{"formula": "Zn₆S₅Te", "sg": "P3m1", "case": "substitutional chlorine impurity at the sulfur site (Cl(S)) (site 4 of 5), sublattice concentration 1/20", "xc": "GGA-PBEsol", "remark": "doubtful: the moment doesn't fit the electron count, so bands are partly filled on this k-mesh", "total spin moment m_s of the cell [μ_B]": 0.503, "maximum local spin moment [μ_B]": 0.020}
{"formula": "Al₂YLaO₆", "sg": "R32", "case": "neutral vacancy on the lanthanum sublattice (V(La)), periodic cell with 40 atoms", "xc": "GGA-PBE", "total spin moment m_s of the cell [μ_B]": 2.998, "maximum local spin moment [μ_B]": 0.283}
{"formula": "Cd4SSe2Te", "sg": "P3m1", "case": "neutral Cd vacancy (next to 3 S and 1 Se), 32-atom cell", "xc": "LDA", "remark": "doubtful", "total spin moment m_s of the cell [μ_B]": 0.185, "maximum local spin moment [μ_B]": 0.050}
{"formula": "SnSrF₄", "sg": "R-3m", "case": "substitutional sulfur impurity at the fluorine site (S(F)) (next to 3 Sn and 1 Sr), sublattice concentration 1/16", "xc": "GGA-PBEsol", "total spin moment m_s of the cell [μ_B]": 1, "maximum local spin moment [μ_B]": 0.266}
{"formula": "Ti₃SrBa₂O₉", "sg": "Amm2", "case": "neutral vacancy on the titanium sublattice (V(Ti)) (site 1 of 3), periodic cell with 30 atoms", "xc": "GGA-PBEsol", "total spin moment m_s of the cell [μ_B]": 4, "maximum local spin moment [μ_B]": 0.370}
{"formula": "antifluorite Li2S", "sg": "Fm-3m", "case": "Cl substituting for S, 5% Cl", "xc": "vdW-DF-cx", "remark": "doubtful", "total spin moment m_s of the cell [μ_B]": 0.071, "maximum local spin moment [μ_B]": 0.002}
{"formula": "Ca₂NCl", "sg": "R-3m", "case": "substitutional silicon impurity at the nitrogen site (Si(N)), sublattice concentration 1/7", "xc": "r²SCAN", "total spin moment m_s of the cell [μ_B]": 1, "maximum local spin moment [μ_B]": 0.343}
{"formula": "ScGa₂N₃", "sg": "P6₃mc", "case": "substitutional cadmium impurity at the gallium site (Cd(Ga)) (site 1 of 2), 25% Cd substitution", "xc": "revPBE", "remark": "doubtful: a missing or small moment may come from starting with too little spin, or none", "total spin moment m_s of the cell [μ_B]": 0.000, "maximum local spin moment [μ_B]": 0.000}
{"formula": "Sn2GeSSe5", "case": "In substituting for Sn (next to 2 S and 4 Se) in a sheet, 16.7% In", "xc": "r2SCAN+rVV10", "remark": "doubtful", "total spin moment m_s of the cell [μ_B]": 1}
{"formula": "In₂AsSb", "sg": "P3m1", "case": "neutral antimony on the indium site (Sb(In)) (next to 1 As and 3 Sb), periodic cell with 36 atoms", "xc": "HSEsol", "remark": "doubtful", "total spin moment m_s of the cell [μ_B]": 0.004}
{"formula": "AlNiF₅", "sg": "C2/m", "case": "substitutional germanium impurity at the aluminum site (Ge(Al)), sublattice concentration 1/4", "xc": "LDA+U", "total spin moment m_s of the cell [μ_B]": 1, "maximum local spin moment [μ_B]": 1.867}
{"formula": "Al₈As₇Sb", "sg": "C2", "case": "substitutional tin impurity at the arsenic site (Sn(As)) (site 1 of 4), 3.57% Sn substitution", "xc": "GGA-PBEsol", "remark": "doubtful: the moment doesn't fit the electron count, so bands are partly filled on this k-mesh", "total spin moment m_s of the cell [μ_B]": 0.742, "maximum local spin moment [μ_B]": 0.071}
{"formula": "Mg₃PAs", "sg": "Pmm2", "case": "neutral vacancy on the magnesium sublattice (V(Mg)) (site 1 of 3), periodic cell with 30 atoms", "xc": "PBE+D3", "remark": "doubtful: the moment doesn't fit the electron count, so bands are partly filled on this k-mesh", "total spin moment m_s of the cell [μ_B]": 0.587, "maximum local spin moment [μ_B]": 0.106}
{"formula": "In2AlP2Sb", "sg": "P3m1", "case": "Sn substituting for In (site 3 of 4), 1 in 12", "xc": "PBE+D3(BJ)", "remark": "doubtful", "total spin moment m_s of the cell [μ_B]": 0.075, "maximum local spin moment [μ_B]": 0.009}
{"formula": "GeSi₅N₈", "sg": "I-4", "case": "substitutional aluminum impurity at the silicon site (Al(Si)) (site 2 of 2), sublattice concentration 1/20", "xc": "GGA-PBE", "total spin moment m_s of the cell [μ_B]": 1, "maximum local spin moment [μ_B]": 0.049}
{"formula": "GeBiScTe₄", "case": "neutral vacancy on the scandium sublattice (V(Sc)) in a sheet, periodic cell with 28 atoms", "xc": "LDA", "remark": "doubtful: the cell, or its vacuum, may be too small for this result", "total spin moment m_s of the cell [μ_B]": 0.953, "maximum local spin moment [μ_B]": 0.243}
{"formula": "AlGa₄InAs₆", "sg": "P3m1", "case": "neutral aluminum on the arsenic site (Al(As)) (site 3 of 6), periodic cell with 36 atoms", "xc": "LDA", "total spin moment m_s of the cell [μ_B]": 0.000, "maximum local spin moment [μ_B]": 0.000}
{"formula": "SnSi7C8", "sg": "Cm", "case": "In substituting for Si (site 5 of 7), 1 in 14", "xc": "r²SCAN", "remark": "doubtful", "total spin moment m_s of the cell [μ_B]": 0.123, "maximum local spin moment [μ_B]": 0.031}
{"formula": "wurtzite ZnO", "sg": "P6₃mc", "case": "substitutional phosphorus impurity at the oxygen site (P(O)), sublattice concentration 1/18", "xc": "GGA-PBEsol", "total spin moment m_s of the cell [μ_B]": 1, "maximum local spin moment [μ_B]": 0.224}
{"formula": "α-AlF3", "sg": "R-3c", "case": "neutral F vacancy, 32-atom cell", "xc": "PBEsol+D3(BJ)", "total spin moment m_s of the cell [μ_B]": 1, "maximum local spin moment [μ_B]": 0.351}
{"formula": "chalcopyrite GaAgS₂", "sg": "I-42d", "case": "substitutional zinc impurity at the gallium site (Zn(Ga)), sublattice concentration 1/8", "xc": "PBE+D3", "remark": "doubtful: the moment doesn't fit the electron count, so bands are partly filled on this k-mesh", "total spin moment m_s of the cell [μ_B]": 0.753, "maximum local spin moment [μ_B]": 0.044}
{"formula": "Sb₂S₂BrI", "case": "substitutional selenium impurity at the iodine site (Se(I)) in a sheet, 16.7% Se substitution", "xc": "GGA-PBE", "total spin moment m_s of the cell [μ_B]": 0.998, "maximum local spin moment [μ_B]": 0.360}
{"formula": "Be₂CsBO₃F₂", "sg": "R32", "case": "substitutional chlorine impurity at the oxygen site (Cl(O)), sublattice concentration 1/12", "xc": "GGA-PBEsol", "total spin moment m_s of the cell [μ_B]": 0.926, "maximum local spin moment [μ_B]": 0.110}
{"formula": "GaAlO3", "sg": "R32", "case": "neutral Al vacancy, 40-atom cell", "xc": "PBEsol+D3(BJ)", "total spin moment m_s of the cell [μ_B]": 3, "maximum local spin moment [μ_B]": 0.365}
{"formula": "Al₅ScN₆", "sg": "R3", "case": "substitutional sulfur impurity at the nitrogen site (S(N)) (site 4 of 4), sublattice concentration 1/12", "xc": "vdW-DF2", "remark": "doubtful: the moment doesn't fit the electron count, so bands are partly filled on this k-mesh", "total spin moment m_s of the cell [μ_B]": 0.875, "maximum local spin moment [μ_B]": 0.305}
{"formula": "GeSe2", "sg": "Fdd2", "case": "Sb substituting for Ge (site 1 of 2), 1 in 12", "xc": "GGA-PBEsol", "total spin moment m_s of the cell [μ_B]": 1, "maximum local spin moment [μ_B]": 0.132}
{"formula": "willemite-II Si₃N₄", "sg": "I-43d", "case": "substitutional carbon impurity at the nitrogen site (C(N)), 6.25% C substitution", "xc": "revPBE+D3(BJ)", "total spin moment m_s of the cell [μ_B]": 1, "maximum local spin moment [μ_B]": 0.709}
{"formula": "InAl3N4", "sg": "P3m1", "case": "neutral Al vacancy (site 2 of 3), 32-atom cell", "xc": "GGA-PBE", "remark": "doubtful: the moment doesn't fit the electron count, so bands are partly filled on this k-mesh", "total spin moment m_s of the cell [μ_B]": 2.75, "maximum local spin moment [μ_B]": 0.234}
{"formula": "AlIn₂As₃", "sg": "P3m1", "case": "substitutional germanium impurity at the arsenic site (Ge(As)) (site 5 of 6), sublattice concentration 1/24", "xc": "r²SCAN", "remark": "doubtful: the moment doesn't fit the electron count, so bands are partly filled on this k-mesh", "total spin moment m_s of the cell [μ_B]": 0.556, "maximum local spin moment [μ_B]": 0.089}
{"formula": "ZnBeO₂", "sg": "I-42d", "case": "substitutional copper impurity at the beryllium site (Cu(Be)), sublattice concentration 1/8", "xc": "GGA-PBE", "total spin moment m_s of the cell [μ_B]": 1, "maximum local spin moment [μ_B]": 0.558}
{"formula": "alpha-FeBiO₃", "case": "neutral bismuth on the iron site (Bi(Fe)), periodic cell with 30 atoms", "xc": "r²SCAN", "total spin moment m_s of the cell [μ_B]": 5, "maximum local spin moment [μ_B]": 3.766}
{"formula": "Na3CaLuSe4", "sg": "P-43m", "case": "neutral Na-on-Lu antisite, 36-atom cell", "xc": "GGA-PBEsol", "total spin moment m_s of the cell [μ_B]": 2, "maximum local spin moment [μ_B]": 0.133}